Computed values

tetragonal Be1 Te2 Zn1 [I-42d, no. 122] was studied in G₀W₀@r2SCAN, before the exciton, where its calculated G₀W₀ quasiparticle gap (excitonic effects neglected) equals 3.19 eV.
triclinic Al9 C10 Mg5 Y1 [P1, no. 1] was studied in G₀W₀@r2SCAN, before the exciton, where its calculated G₀W₀ quasiparticle gap (excitonic effects neglected) equals 2.47 eV.
Within G₀W₀@r2SCAN, before the exciton, SbAs7Cl20 [P1] is found to have a calculated G₀W₀ quasiparticle gap (excitonic effects neglected) of 3.54 eV.
Within G₀W₀@r2SCAN, before the exciton, monoclinic ordered Mg0.5Zn0.5AlSbTe [P21, no. 4] is found to have a calculated G₀W₀ quasiparticle gap (excitonic effects neglected) of 2.48 eV.
cubic Al1 N1 [F-43m, no. 216] was studied in G₀W₀@r2SCAN, before the exciton, where its calculated G₀W₀ quasiparticle gap (excitonic effects neglected) equals 5.35 eV.
NaAsP2S6 [P1] was studied in G₀W₀@r2SCAN, before the exciton, where its calculated G₀W₀ quasiparticle gap (excitonic effects neglected) equals 2.96 eV.
monoclinic As2 Ni1 S4 [P21/c, no. 14] was studied in G₀W₀@r2SCAN, before the exciton, where its calculated G₀W₀ quasiparticle gap (excitonic effects neglected) equals 1.25 eV.
Within G₀W₀@r2SCAN, before the exciton, wolframite InTaO4 is found to have a calculated G₀W₀ quasiparticle gap (excitonic effects neglected) of 5.73 eV.